Simulation summary

formula & symmetry & system & functional & remark & result \\
\hline
a-SiO$_{2}$ with a Si-CH$_{3}$ coverage of 4.1 nm⁻² & - & inhibitor layer of aniline (bound by aniline → C6H6N* + H*, opening a bond of the surface), lateral cell area: 1.45 nm² & HSE06-D3(BJ)//r2SCAN+rVV10 & r2SCAN+rVV10 missed its lab check on layers' densities and losses; one patch of a glass that a learned potential made; sensitive to the site; the slab may have a lower form; this layer may not form & saturated surface coverage, with filling stopped when sites run out or the energy gain per further molecule is more than 1.2 eV below that of the first 2.1 molecules per nm² \\
gaseous AsH2(SH) & - & name: (sulfanyl)arsine & binary-encounter-Bethe (BEB) theory on Hartree-Fock orbitals with an ωB97M-V threshold & not checked against measurements & electron-impact ionization rate constant (Maxwellian EEDF, T$_{e}$ = 2 eV) 4.3e-16 m³/s; electron-impact ionization rate constant (Maxwellian EEDF, T$_{e}$ = 3 eV) 3.1e-15 m³/s; electron-impact ionization rate constant (Maxwellian EEDF, T$_{e}$ = 5 eV) 1.7e-14 m³/s; electron-impact ionization rate constant (Maxwellian EEDF, T$_{e}$ = 10 eV) 7.7e-14 m³/s \\
4H-SiC & P63mc & V on Si's site, 4H polytype, quasi-cubic (k) Si site, charge -1, 2 unpaired electrons, no free-carrier scattering, averaged over directions & HSE06 (partly with r2SCAN force constants) + T-matrix and Boltzmann transport & the same calculation in r2SCAN missed its lab check on dopants that give free carriers; the defect's scattering is probably a little low; leaves out scattering by the defect's spin or reorientation; from a small supercell, whose images affect the defect strongly & threshold defect concentration (10% decrease in lattice thermal conductivity κ$_{lat}$, 300 K) 4.1e+18 cm⁻³; threshold defect concentration (50% decrease in lattice thermal conductivity κ$_{lat}$, 300 K) 9.7e+19 cm⁻³ \\
the gas-phase ion-pair formation e⁻ + SiMe(OMe)3 → Si(OMe)3⁺ + CH3⁻ + e⁻ & - & - & ωB97M-V//ωB97X-D3(BJ) & not checked against measurements & 0 K thermochemical limit for the reaction 10.13 eV \\
Chevrel-phase YMo$_{6}$Se$_{8}$ & - & cell and coordinates from the r²SCAN meta-GGA & r2SCAN + Boltzmann transport with a constant mean free path & not checked against measurements & Δρ$_{⊥}$/ρ$_{0}$ (orbital, averaged over three axes, Bλ = 100 T·nm) 1.6 %; Δρ$_{⊥}$/ρ$_{0}$ (orbital, averaged over three axes, Bλ = 1000 T·nm) 42 %; orbital LMR at B × MFP = 100 T nm (mean of three axes) 0.75 %; orbital LMR at B × MFP = 1000 T nm (mean of three axes) 27 % \\
I4/mmm Pt2Si(112) with one adsorbed Cl atom per cell & - & 137 Å² surface cell & r2SCAN + Boltzmann transport & this method missed its lab check on pure metals & diffuse scattering fraction 1 - p (0 for specular scattering) 0.835; Δρ·d per surface, thick-film limit, averaged over current directions 25.05 μΩ cm nm; dρ/d(1/t) per surface in the thick-film limit, J ∥ [11$\bar{1}$] 20.93 μΩ cm nm; dρ/d(1/t) per surface in the thick-film limit, J ∥ [1$\bar{1}$0] 29.14 μΩ cm nm; per-defect diffuse scattering cross section 6.4 Å²; defect-induced increase in the resistivity-thickness product, scaled to a defect density of 1 nm⁻² 1.91 μΩ cm nm \\
layer of F adatoms on the Al-terminated (110) surface of Al$_{3}$Ta & - & simulation cell of 1.4 nm² in the surface plane & RPBE//rev-vdW-DF2 & not checked against measurements & average formation energy per adsorbed species at 0.7 per square nanometre, relative to F$_{2}$ in the gas phase -4.14 eV; average formation energy per adsorbed species at 4.3 per square nanometre, relative to F$_{2}$ in the gas phase -4.13 eV; average formation energy per adsorbed species at 6.5 per square nanometre, relative to F$_{2}$ in the gas phase -4.10 eV; average formation energy per adsorbed species at 8.6 per square nanometre, relative to F$_{2}$ in the gas phase -4.09 eV \\
clean Mo(110) surface & - & Si atom (bonded to 3 Cl and Si; one of 2 alike) of intact adsorbed Si2Cl6, adsorption density 0.89 nm⁻² & r2SCAN+rVV10 & at best metastable, as a reacted form is lower & shortest Si–Cl bond length 2.04 Å; d$_{max}$(Si–Cl) 2.07 Å; interatomic distance between bonded Si atoms 2.33 Å; perpendicular height above the outermost heavy atom of the adsorbate-free substrate 3.6 Å \\
O vacancy near the amorphous HfO$_{2}$/amorphous In$_{3}$GaZn$_{2}$O$_{8}$ interface & - & 6.3 Å into the amorphous In3GaZn2O8 from interface 2, total charge +1, reaction: H in the O vacancy → the vacancy + H on a nearby anion & r2SCAN + harmonic transition-state theory & one path at one site in one model; only H's modes are counted; no tunnelling; not checked against measurements & forward kinetic isotope effect, k$_{H}$/k$_{D}$, at 125 °C 1.7; forward kinetic isotope effect, k$_{H}$/k$_{D}$, at 400 °C 1.5 \\
Pca2₁ ZrO$_{2}$ with 18.8% Sn on the cation sites & - & no applied stress, one SQS realization with cell contents Zr$_{26}$Sn$_{6}$O$_{64}$ & LDA & not checked against measurements; uncertain, as one strain is very soft & polycrystalline bulk modulus in the Hill approximation 180 GPa; polycrystalline shear modulus in the Hill approximation 100 GPa \\
reaction TiCpCl3(g) + 4 SiH2I2(g) → TiSi2(s) + CpH(g) + 3/2 SiCl2(g) + 1/2 SiI2(g) + 7 HI(g) & - & - & rev-vdW-DF2 & this method missed its lab check, putting depositions too far uphill & ΔE$_{elec}$ of reaction 7.78 eV; Δ$_{r}$G at 200 °C, p$_{i}$ = 1 bar for every gas 4.28 eV; Δ$_{r}$G at 300 °C, p$_{i}$ = 1 bar for every gas 3.63 eV; Δ$_{r}$G at 400 °C, p$_{i}$ = 1 bar for every gas 2.98 eV \\
InGaZnO$_{4}$ (indium gallium zinc oxide) & P2/m & H$_{i}$–O$_{i}$ complex, ordered-cation model, N↑ − N↓ equivalent to 1 μB at q = 0 and 0 μB at q = -1 & DD-r2SCAN & one charge is never the lowest (negative U); such values missed their lab check & relaxation energy in charge state 0, from the equilibrium geometry of charge state -1 1.20 eV; Huang–Rhys factor in charge state 0, starting from the geometry of charge state -1 52; effective vibrational energy ħΩ of the charge 0 state along the 0/-1 configuration coordinate 19 meV; relaxation energy in charge state -1, from the equilibrium geometry of charge state 0 1.76 eV; Huang–Rhys factor in charge state -1, starting from the geometry of charge state 0 53; effective vibrational energy ħΩ of the charge -1 state along the 0/-1 configuration coordinate 30 meV \\
C$_{2}$H$_{4}$ on fluorinated r-TiO$_{2}$(110) with terminal and bridging F densities of 5.2 and 5.2 nm⁻² & - & molecularly adsorbed at 0.87 per nm² & r2SCAN+rVV10 & not checked against measurements; depends on the slab's thickness; the surface is metastable, as it has a lower form & E$_{ads}$ (negative for stable adsorption) -0.23 eV \\
oxygen vacancy in a stack of (001)-oriented monoclinic HfO$_{2}$ between two Ti$_{3}$AlC(001) electrodes & - & site coordinated to 2 Hf and 1 Ti, 2.0 Å from the electrode's surface plane at interface 1, 7.5×10¹³ cm⁻² & GGA-PBEsol & one site in one model & number of electrons transferred from the defect to the electrode (Bader) 0.19 \\
amorphous In-Ga mixed oxide with a molar In-to-Ga ratio of 3:1 & - & Ga atom (bonded to 5 O; 3.26 Å from the defect) at an O vacancy holding one H (charge +1; as H on metal; the missing O was bonded to 1 In and 2 Ga; nearest metals Ga at 2.1 Å, In at 2.3 Å, Ga at 2.7 Å, Ga at 3.3 Å and In at 3.5 Å) & HSE06 on r2SCAN geometries & such values missed their lab check; a learned potential made the glass & C_Q(⁷¹Ga) 9.6 MHz \\
the gas-phase dissociative electron attachment e⁻ + Si2H6 → SiH3⁻ + SiH3 & - & - & CCSD(T)//ωB97X-D3(BJ) & not checked against measurements & 0 K thermochemical limit for the reaction 1.85 eV \\
vacuum-separated ZrO$_{2}$ ($\bar{1}$11) slab containing 5 cation layers and constructed from the monoclinic structure (space group P21/c) & - & 2 × (O → 2 F) per face per cell, cell area 44 Å² & r2SCAN+rVV10 & not checked against measurements & mean bond length of F bound to 1 cation (at the face with the lower vacuum level) 1.93 Å; mean Bader charge of F bound to 1 cation (at the face with the lower vacuum level) -0.71 e; mean M–(μ_2-F) bond distance on the face with the lower vacuum energy level 2.17 Å; mean Bader charge on F atoms coordinated by 2 cations on the lower-vacuum-level face -0.76 e; mean M–(μ_3-F) bond distance on the face with the lower vacuum energy level 2.23 Å; mean Bader charge on F atoms coordinated by 3 cations on the lower-vacuum-level face -0.79 e \\
clean Ru(0001) surface & - & reaction Ru(EtCp)2 → C14H17Ru* + H* (by C-H scission; Ru(EtCp)2 = bis(ethylcyclopentadienyl)ruthenium) at a full inhibitor layer of diethyl sulfide (bound by Et2S → C2H5S* + C2H5*; 2.5 per nm²), lateral cell area: 1.57 nm² & r2SCAN+rVV10 & an unconfirmed saddle; the inhibitors move aside, over an unknown barrier & Bader charge on the reacting Ru atom in the transition state 0.11 e; Bader charge on the reacting C atom in the transition state -0.23 e; Bader charge on the reacting H atom in the transition state -0.05 e \\
dissociation of adsorbed CH$_{3}$C(CH$_{3}$)NC into adsorbed CH$_{3}$C(CH$_{2}$)NC and H on the Ni/Si-terminated NiSi(111) surface & - & - & rev-vdW-DF2 & this method missed its lab check & forward barrier E$_{a}$,fwd, referenced to the adsorbed reactant 1.49 eV \\
Sr atom adsorbed on free-standing graphene containing a divacancy with 4 O-for-C substitutions around its edge & - & - & HSE06+rVV10 on r2SCAN+rVV10 geometries & the same calculation in r2SCAN+rVV10 missed its lab check & depth of the deepest binding site below the free-atom energy (positive if bound) 2.22 eV; energy change from an adatom on the pristine sheet to the most stable site -1.20 eV \\
atomic F adsorbed on bare WC(0001), ending in W & - & coverage 1.14 per nm² & rev-vdW-DF2 & - & shortest F(adsorbate)-W(surface) bond length 2.22 Å \\
reaction Cu(CH3CH(CH2)CH3)* + H* → Cu* + CH3CH(CH3)CH3* on Al-terminated θ-CuAl2(001) & - & - & harmonic transition-state theory on rev-vdW-DF2 & this method missed its lab check on barriers; a lower minimum lies just before the saddle & base-10 logarithm of the per-site forward rate constant in s⁻¹ at 200 °C and unit coverages 5.3; base-10 logarithm of the per-site forward rate constant in s⁻¹ at 300 °C and unit coverages 6.6; base-10 logarithm of the per-site forward rate constant in s⁻¹ at 400 °C and unit coverages 7.5 \\
AP-stacked bilayer ZrSe$_{2}$ along the sliding path from AbC AcB to AbC BaC & - & out-of-plane pressure of 8 GPa, stacking labeled bottom to top, anions in uppercase & rev-vdW-DF2 & not checked against measurements; sensitive to the choice of valence shells & sliding barrier ΔE 59.91 meV per unit cell; sliding barrier per area ΔE/A 4.872 meV/Å^2; τ$_{max}$ for interlayer sliding 1118 MPa \\
MgAl$_{2}$O$_{4}$ spinel & - & La$_{Mg}$ & HSE & this charge state isn't settled & closest lanthanum–oxygen distance, charge state +1 2.15 Å; Δr(La) from the lattice site, q = +1 0.01 Å \\